Simulation summary

In2AlAsP3H3 [Cmc2_1, no. 36]
functional: HSEsol
remark: without LO-TO splitting
highest zone-center phonon: 2396 cm-1

strontium palladium copper arsenide Sr3Pd2Cu4As6 [I-4m2, no. 119], (109) surface plane
functional: r²SCAN
surface energy: 0.5 J/m2

CsRbAl6Ge2Sb4 [C2/c, no. 15]
functional: HSE
volume: 29 Å³/atom

sillenite Bi12TiO20
functional: r²SCAN
shear modulus: 32 GPa
Young's modulus: 81 GPa

mercury gallium selenide HgGa2Se2 [P-3m1, no. 164]
functional: HSE06+D3
formation energy: -0.5 eV/atom

thallium gallium aluminum sulfide TlGaAl2S5 [Pna2_1, no. 33], temperature: 300
functional: Boltzmann equation in PET-MAD, on a structure that the potential relaxed and DFT didn't
mean lattice thermal conductivity at 300 K by the Boltzmann equation in a learned potential: 0.46 W/(m K)
lattice thermal conductivity in its best direction at 300 K by the Boltzmann equation in a learned potential: 0.62 W/(m K)
lattice thermal conductivity in its worst direction at 300 K by the Boltzmann equation in a learned potential: 0.35 W/(m K)
ratio of the best direction's lattice thermal conductivity to the worst's at 300 K by the Boltzmann equation in a learned potential: 1.78
mean lattice thermal conductivity with one isotope of each element at 300 K by the Boltzmann equation in a learned potential: 0.47 W/(m K)
mean width of the phonons, as a share of their frequency, at 300 K by the Boltzmann equation in a learned potential: 6.00 %

ScTiNi2 intermetallic [P4/mmm, no. 123]
functional: a calculation of the electrons' pair interaction (RPA screening on LDA's bands)
screened Coulomb repulsion μ: 0.39

K6MnZrTiO4F8 [C2/m, no. 12]
functional: PBEsol+U
remark: without LO-TO splitting
highest zone-center phonon: 781 cm-1

YBe2(BO3)2(OH)·H2O [P1, no. 1]
functional: r²SCAN+rVV10
bulk modulus: 78 GPa

bismuth iridium telluride BiIrTe [P2_13, no. 198]
functional: HSE
calculated band gap: 1.0 eV

Al2CN [P-3m1, no. 164]
functional: r²SCAN
volume: 11 Å³/atom

RaSc2O4 [Pnma]
functional: TASK
calculated excess of the least direct gap over the band gap in TASK: 0.00 eV

Cs3AgZnGaSb3 [P2_1/m, no. 11], NSP calculation
functional: HSE06+D3
formation energy: -0.4 eV/atom

mercury molybdenum oxide Hg2MoO4 [P2/c, no. 13]
functional: HSE
calculated band gap: 3.7 eV

copper gallium titanium oxide CuGaTi2O6 [C2/m, no. 12]
functional: r²SCAN
magnetic moment: 0.0 μB/atom

ScAl4 intermetallic [Cmmm, no. 65]
functional: r²SCAN
volume: 17 Å³/atom

In2Ga2TeSe3Cl4 [P1]
functional: r²SCAN with the gap of HSE06, with independent particles
film's extinction coefficient k at 193 nm: 1.25
film's refractive index n at 193 nm: 2.31

LiPd2Be15 intermetallic [P3m1, no. 156], (10-10) surface plane
functional: r²SCAN
surface energy: 2.1 J/m2

Sr2La4Bi3O4Te [P4/mmm, no. 123]
functional: r²SCAN
magnetic moment: 0.0 μB/atom

LiYMgMoN4 [Pc, no. 7]
functional: r²SCAN
volume: 14 Å³/atom

strontium rhodium silicide SrRhSi3 [I4mm, no. 107], (103) surface plane
functional: r²SCAN
surface energy: 1.1 J/m2

cobalt fluoride CoF2 [Pa-3, no. 205], temperature: 300
functional: Boltzmann equation in r²SCAN
remark: without scattering by spins
mean lattice thermal conductivity at 300 K by the Boltzmann equation in r2SCAN: 5.39 W/(m K)
lattice thermal conductivity in its worst direction at 300 K by the Boltzmann equation in r2SCAN: 5.39 W/(m K)
ratio of the best direction's lattice thermal conductivity to the worst's at 300 K by the Boltzmann equation in r2SCAN: 1.00

WBO3 [P6_3/m, no. 176]
functional: r²SCAN+U
free path beyond which half of the heat is carried at 300 K by the Boltzmann equation in r2SCAN+U: 52.0 nm
share of the heat-carrying phonons' scattering that is by four-phonon collisions at 300 K by the Boltzmann equation in r2SCAN+U: 14.0 %

Cs2TiSnW2O8(AsO4)2(101) surface [Pm, no. 6]
functional: r²SCAN
surface energy: 0.4 J/m2

Sr2Pd2Al [Immm]
functional: r²SCAN
width of the hyperbolic range of photon energy: 0.00 eV
chroma C*: 14
lightness L*: 82
redness a*: -4
yellowness b*: 13
least plasma energy over polarisations: 1.89 eV

Mn3Fe2As2S [I4/mmm, no. 139]
functional: r²SCAN
magnetic moment: 0.1 μB/atom

scandium titanium nitride Sc3TiN4 [Cmmm, no. 65], spin-orbit: if heavy
functional: r²SCAN
resistivity at 300 K of a square wire 8 nm wide in r2SCAN, with any correction for spin-orbit coupling: 26.7 μΩ cm

potassium cadmium indium telluride KCd3InTe5 [P2_13, no. 198]
functional: HSE
calculated least direct gap: 2.41 eV
density: 4.42 g/cm³
energy above competing phases: 122 meV/atom

Sr2Al2HfGeB2O12 [P-3], temperature: 300
functional: Boltzmann equation in PET-MAD, on a structure that the potential relaxed and DFT didn't
share of the lattice thermal conductivity that is tunnelling between modes at 300 K by the Boltzmann equation in a learned potential: 15.37 %
share of the heat-carrying phonons' scattering that is by four-phonon collisions at 300 K by the Boltzmann equation in a learned potential: 13.9 %
free path beyond which half of the heat is carried at 300 K by the Boltzmann equation in a learned potential: 6.2 nm
lattice thermal conductivity along a at 300 K by the Boltzmann equation in a learned potential: 3.84 W/(m K)
lattice thermal conductivity along b at 300 K by the Boltzmann equation in a learned potential: 3.84 W/(m K)
lattice thermal conductivity along c at 300 K by the Boltzmann equation in a learned potential: 1.37 W/(m K)

YIrSe3 [Pnma]
functional: HSE06+D3, of the electrons alone, at long wavelengths
refractive index: 3.551
birefringence: 0.589

titanium tungsten oxide TiWO5 [I4, no. 79]
functional: r²SCAN+U
volume: 13 Å³/atom

ScFe2Ga intermetallic [I4/mmm, no. 139]
functional: r²SCAN
formation energy: -0.1 eV/atom